When a C atom (in C2H5S; bonded to 3 H and C) of reacted EtSH (split into C2H5S (on Al) and H (on O)) on hydroxylated α-Al2O3(1-102) substrate with 4.1 × 10¹⁴ terminal and 4.1 × 10¹⁴ bridging OH groups per cm² (adsorbate coverage of 0.82 per nm²) is calculated with r2SCAN on r2SCAN+rVV10 geometries (remark: other products may be lower), the Bader charge of C (ground state) is 0.11 e, the Bader charge of C (with the core hole, counting its charge) is -1.11 e and the adsorbate's gain of Bader electrons with the core hole (which overstates the charge transfer) is 0.12.
We ran r2SCAN on r2SCAN+rVV10 geometries on a C atom (in C12H31GaN3; bonded to 3 H and C; C-C 1.53 Å; one of 5 alike) of reacted Ga(NEt2)3 (turned into C12H31GaN3 (with H from the slab, on O)) on hydroxylated α-cristobalite SiO2(101) (single silanols, 4.9 OH/nm²) (adsorbate coverage of 0.61 per nm²) (remark: other products may be lower) and found that its Bader charge of C (ground state) is 0.02 e, its Bader charge of C (with the core hole, counting its charge) is -1.12 e, its adsorbate's gain of Bader electrons with the core hole (which overstates the charge transfer) is 0.08 and its range of the initial-state C 1s shifts over the like atoms (highest less lowest) is 0.63 eV.
We ran r2SCAN on interstitial C in TiN (space group Fm-3m) (another low site, C takes a site of N and pushes that atom out, C next to 1 N, host N displaced off the lattice sites, 0.44 Å from the nearest ideal N site) and found that its Bader charge of C is -0.56 e and its Bader volume of C is 8.3 Å³.
We ran r2SCAN on r2SCAN+rVV10 geometries on a C atom (bonded to 3 H and C; one of 2 alike) of intact adsorbed acetone on clean cubic TaN(100) in a distorted geometry (adsorbate coverage of 0.65 per nm²) (remark: the thin slab distorts; the surface is metastable, as it has a lower form) and found that its Bader charge of C (ground state) is -0.07 e, its Bader charge of C (with the core hole, counting its charge) is -1.12 e, its adsorbate's gain of Bader electrons with the core hole (which overstates the charge transfer) is 0.43 and its range of the initial-state C 1s shifts over the like atoms (highest less lowest) is 0.08 eV.
We ran r2SCAN on r2SCAN+rVV10 geometries on a C atom (in CO; bonded to O, and to Si of the surface) of reacted Mo(CO)6 (split into C5MoO5 (on Ge and Si) and CO (on Si)) on bare Si0.5Ge0.5(100), with buckled dimers (p(2×2)) (coverage 0.82 per nm²) (remark: one random arrangement of the alloy; other products may be lower) and found that its Bader charge of C (ground state) is 0.64 e.
When a C atom (bonded to H and 2 C, and to Co of the surface; one of 2 alike) of intact adsorbed Mo(C6H6)2 on bare Co(0001) (coverage 1.19 per nm²) is calculated with r2SCAN on r2SCAN+rVV10 geometries (remark: partly dissociated, with a bond stretched by over 18%), the Bader charge of C (ground state) is -0.07 e, the Bader charge of C (with the core hole, counting its charge) is -1.19 e, the adsorbate's gain of Bader electrons with the core hole (which overstates the charge transfer) is 0.96 and the range of the initial-state C 1s shifts over the like atoms (highest less lowest) is 0.29 eV.
We ran r2SCAN on r2SCAN+rVV10 geometries on a C atom (in C2H6ClSi; bonded to 3 H and Si; one of 2 alike) of reacted SiMe2Cl2 (split into C2H6ClSi (on O and Zr) and Cl (on Zr)) on bare (-111) surface of monoclinic ZrO2 (adsorbate coverage of 0.75 per nm²) (remark: other products may be lower) and found that its Bader charge of C (ground state) is -0.77 e, its Bader charge of C (with the core hole, counting its charge) is -1.44 e, its adsorbate's gain of Bader electrons with the core hole (which overstates the charge transfer) is 0.14 and its range of the initial-state C 1s shifts over the like atoms (highest less lowest) is 0.10 eV.
When a C atom (bonded to H and 2 C) of intact adsorbed hexafluoroacetylacetone (enol) on wurtzite ZnO(10-10) fluorinated to 11.9 F/nm² (adsorbate coverage of 0.75 per nm²) is calculated with r2SCAN on r2SCAN+rVV10 geometries (remark: the surface is metastable, as it has a lower form; at best metastable, as a reacted form is lower; a bond of the surface opens), the Bader charge of C (ground state) is 0.21 e.